clean C54-TiSi2(001) surface, reaction [C4H9O3P]* + Ru(tmm)(CO)3 → [C4H9O3P]Ru(tmm)(CO)2* + CO (Ru(tmm)(CO)3 = tricarbonyl(trimethylenemethane)ruthenium) at a full inhibitor layer of butylphosphonic acid (bound by BuPO3H2 → PC4H10O3* + H*; 3.8 per nm²), surface cell area 1.57 nm², p = 10 Pa by transition-state theory on r2SCAN+rVV10 (remark: not checked against measurements; the slab has a lower form; with estimated vibrations) -> activation energy for reaction out of the adsorbed state from the Arrhenius equation at 250 °C 2.21 eV, log10 of the prefactor of the reaction from the adsorbed state in s⁻¹ at 250 °C 11.4, log10 k_fwd (k_fwd in s⁻¹, adsorbed reactant) at 250 °C -9.9, log10 of the back-reaction rate constant in s⁻¹ at 250 °C 10.2, log10 of the fraction of impinging molecules that react at 250 °C -21.5
β-Si3N4(0001) with 6.0 OH/nm² and 6.0 NH/nm², reaction O-H* + Hf(MeCp)2Me2 → O-Hf(MeCp)2Me* + CH4 (Hf(MeCp)2Me2 = dimethylbis(methylcyclopentadienyl)hafnium), surface cell area 1.50 nm², p = 10 Pa by transition-state theory on optB88-vdW//r2SCAN+rVV10 (remark: r2SCAN+rVV10 missed its lab check on sticking probabilities; the slab has a lower form) -> activation energy for reaction out of the adsorbed state from the Arrhenius equation at 250 °C 0.39 eV, log10 k_fwd (k_fwd in s⁻¹, adsorbed reactant) at 250 °C 8.6, log10 of the back-reaction rate constant in s⁻¹ at 250 °C -10.5, log10 of the fraction of impinging molecules that react at 250 °C -1.6
methylated a-SiO2 representing SiOCH, with surface densities of 2.8 nm⁻² for Si-CH3 and 1.4 nm⁻² for OH, reaction [C8H17O3P]H* + Ru(EtCp)2 → [C8H17O3P]Ru(EtCp)* + EtCpH (Ru(EtCp)2 = bis(ethylcyclopentadienyl)ruthenium) at a full inhibitor layer of octylphosphonic acid (bound by OctPO3H2 + OH* → PC8H18O3* + H2O; 0.7 per nm²), surface cell area 1.45 nm², p = 10 Pa by transition-state theory on optB88-vdW//r2SCAN+rVV10 (remark: not checked against measurements; an unconfirmed saddle; one patch of a glass that a learned potential made; the slab may have a lower form; with estimated vibrations) -> activation energy for reaction out of the adsorbed state from the Arrhenius equation at 250 °C 1.92 eV, log10 k_fwd (k_fwd in s⁻¹, adsorbed reactant) at 250 °C -5.3, log10 of the back-reaction rate constant in s⁻¹ at 250 °C 5.0, log10(forward TOF / s⁻¹) at 250 °C, without the back reaction -8.9
bare Cu(111), reaction C2H5* + H2 → C2H6 + H* at a full inhibitor layer of iodoethane (bound by EtI → C2H5* + I*; 2.7 per nm²), 1.48 nm² cell, gas at 10 Pa by transition-state theory on optB88-vdW//r2SCAN+rVV10 (remark: r2SCAN+rVV10 missed its lab check on layers' densities and losses) -> activation energy for reaction out of the adsorbed state from the Arrhenius equation at 250 °C 0.75 eV, log10 k_fwd (k_fwd in s⁻¹, adsorbed reactant) at 250 °C 2.7, log10 of the back-reaction rate constant in s⁻¹ at 250 °C -6.8, E_a,des of the gaseous product at 250 °C (Arrhenius) 0.31 eV, base-10 logarithm of the product desorption rate constant in s⁻¹ at 250 °C 10.7, log10 of the fraction of impinging molecules that react at 250 °C -9.3
hydroxylated monoclinic ZrO2(-111) with 4.5 bridging OH nm⁻², reaction O-H* + Hf(NMe2)4 → O-Hf(NMe2)3* + HNMe2 (Hf(NMe2)4 = tetrakis(dimethylamido)hafnium) at a full inhibitor layer of butanethiol (bound by BuSH + OH* → C4H9S* + H2O; 3.0 per nm²), less one molecule per cell,, surface cell area 1.33 nm², p = 10 Pa by transition-state theory on r2SCAN+rVV10 (remark: not checked against measurements; an unconfirmed saddle; with estimated vibrations) -> activation energy for reaction out of the adsorbed state from the Arrhenius equation at 250 °C 0.67 eV, log10 of the prefactor of the reaction from the adsorbed state in s⁻¹ at 250 °C 13.1, log10 k_fwd (k_fwd in s⁻¹, adsorbed reactant) at 250 °C 6.6, log10 of the back-reaction rate constant in s⁻¹ at 250 °C 9.8, log10 of the fraction of impinging molecules that react at 250 °C -4.8
bare Pt(111), reaction Si(nPr)(OMe)3 → C6H15O3Si* + H* (by C-H scission; Si(nPr)(OMe)3 = trimethoxy(propyl)silane), 1.07 nm² cell, gas at 10 Pa by transition-state theory on rev-vdW-DF2//r2SCAN+rVV10 (remark: this method missed its lab check on sticking probabilities; its electronic state is in doubt; with estimated vibrations) -> activation energy for reaction out of the adsorbed state from the Arrhenius equation at 250 °C 0.70 eV, log10 k_fwd (k_fwd in s⁻¹, adsorbed reactant) at 250 °C 6.0, log10 of the back-reaction rate constant in s⁻¹ at 250 °C 5.8, log10 of the fraction of impinging molecules that react at 250 °C -4.0
TiN(111), with a full layer of O in the places of the next N, and H on one O in three, reaction OH* + Hacac → acac* + H2O (Hacac = acetylacetone (enol)), 0.93 nm² cell, gas at 10 Pa by transition-state theory on rev-vdW-DF2//r2SCAN+rVV10 (remark: this method missed its lab check on sticking probabilities; a higher saddle may lie on the way) -> activation energy for reaction out of the adsorbed state from the Arrhenius equation at 250 °C 3.03 eV, log10 k_fwd (k_fwd in s⁻¹, adsorbed reactant) at 250 °C -15.9, log10 of the back-reaction rate constant in s⁻¹ at 250 °C -6.2, log10 of the fraction of impinging molecules that react at 250 °C -25.7
amorphous HfO2 surface with 6.7 F atoms per nm², reaction F* + aniline → NHPh* + HF, surface cell area 1.19 nm², p = 10 Pa by transition-state theory on HSE06-D3(BJ)//r2SCAN+rVV10 (remark: r2SCAN+rVV10 missed its lab check on sticking probabilities; includes a rearrangement of the surface; one patch of a glass that a learned potential made; the slab has a lower form) -> activation energy for reaction out of the adsorbed state from the Arrhenius equation at 250 °C 2.07 eV, log10 k_fwd (k_fwd in s⁻¹, adsorbed reactant) at 250 °C -7.4